DFT results

compound; system; theory; Mo vacancy migration barrier along the lowest-energy path (machine-learning potential) [eV]
orthorhombic Mo2C; ion: Mo, by: vacancy, directions: 1; a learned potential (on structures that it relaxed and DFT didn't); 2.44